crystal & symmetry & case & theory & remark & surface energy per unit area [J/m²] \\
\hline
Ga2GePbS6 & Fdd2, no. 43 & (100) facet & r²SCAN+rVV10 & - & 0.5 \\
Li4RuH5 & I4/m & (001) surface & r2SCAN meta-GGA & - & 0.7 \\
ordered In0.75Al0.25P & I-42m, no. 121 & (110) facet & r2SCAN meta-GGA & - & 0.8 \\
PH4Br & P4/nmm & (102) surface & r²SCAN+rVV10 & - & 0.4 \\
Ca3PN & Pm-3m & (110) surface & r²SCAN+rVV10 & may be polar & 1.9 \\
BiInTe2 & R-3m & (0001) surface & r²SCAN+rVV10 & - & 0.3 \\
Cl2LiO4Sb3 & Amm2, no. 38 & (001) facet & r²SCAN+rVV10 & may be polar & 0.5 \\
O12V2Y5 & P-1, no. 2 & (100) facet & r²SCAN+U & - & 1.2 \\